the reaction Ni(tmeda)* → Ni(CH3N(CH3)CH2CHN(CH3)CH3)* + H* on Ni/Si-terminated NiSi(010) (axes b < a < c), tmeda: tetramethylethylenediamine by r2SCAN+rVV10//rev-vdW-DF2 (remark: this method puts whole depositions too far uphill) → ΔE of reaction with adsorbates at infinite separation -0.65 eV
one S atom filling a single Ti vacancy 0.2 Å beneath the Si/Ti-terminated (0001) facet of Ti5Si3, S relaxes off the site by r2SCAN+rVV10 on rescaled rev-vdW-DF2 geometries (remark: the same calculation in rev-vdW-DF2 missed its lab check on pure metals; the slab may have a lower magnetic state) → energy to replace one titanium atom with sulfur, using gaseous H2S minus H2 as the source and solid titanium as the sink -1.02 eV, segregation energy relative to the equivalent site 5.1 Å below the surface (negative if this site is favored) -1.44 eV
ruthenium (P63/mmc), complex of two manganese atoms replacing two ruthenium atoms, 96-site supercell by DFT-r2SCAN (remark: not checked against measurements; the functionals find different magnetic states; this functional magnetizes the host in some of these cells, perhaps spuriously; only an order of magnitude, with no vibrational entropy) → log₁₀ Keq for the pairing reaction X + Y ⇌ XY at 100 °C (dilute limit, concentrations normalized per host atom) 2.1, log₁₀ Keq for the pairing reaction X + Y ⇌ XY at 400 °C (dilute limit, concentrations normalized per host atom) 1.7
the gas-phase ligand exchange SiHCl3 + In(CH3)3 → SiHCl2CH3 + In(CH3)2Cl by CCSD(T)//ωB97X-D3(BJ) (remark: not checked against measurements) → molar reaction enthalpy ΔrH at T = 298 K -80.9 kJ mol⁻¹
aqueous conversion of [Bi(NO3)(OH)(H2O)5]⁺ (distorted pentagonal bipyramidal, singlet, ligand bound by 1 O) to [Bi(NO3)(OH)(H2O)4]⁺ (pentagonal pyramidal, singlet, ligand bound by 1 O), balanced by liquid water; ligand, in any protonation state: nitrate by r2SCAN-D4/SMD//B3LYP-D4 with no outer waters (remark: not checked against measurements) → standard Gibbs energy change at 25 °C -11.7 kJ mol⁻¹
perovskite SrTiO3 with 6 Pb for Sr in 8 formula units, one quasi-random cell, stress-free, space group P4mm, pseudocubic axes a ≤ b ≤ c by DFT-PBEsol (remark: not checked against measurements; omits the quantum motion that keeps real SrTiO3 non-polar; includes local shifts around the defects) → avg. Ti polar shift ∥ a 0.000 Å, avg. Ti polar shift ∥ b 0.000 Å, c component of the average Ti polar displacement 0.275 Å
O vacancy with added 2 H near the interface of SiO2 on Si0.75Ge0.25(001) strained to Si, 0.3 Å into the Si0.75Ge0.25 from interface 1 by DFT-r2SCAN (remark: one site in one model; this method missed its lab check) → Si–H bond length in charge state 0 1.482 Å, ωe of the Si-H stretch, charge state 0 2205 1/cm, fundamental Si-H stretch frequency (anharmonic), charge state 0 2134 1/cm, harmonic Si-D stretch wavenumber at charge state 0 1587 1/cm, anharmonic Si–D stretching-mode wavenumber (q = 0) 1550 1/cm
magnesium oxide (Fm-3m), Fe replacing Mg, net spin 5 μB at charge +1 and 4 μB at charge 0 by HISS (remark: the carrier changes its orbital on the way; from an extrapolated curve; such barriers missed their lab check, and real ones can be far lower) → classical barrier for electron capture at charge state +1 (configuration-coordinate diagram) 2.01 eV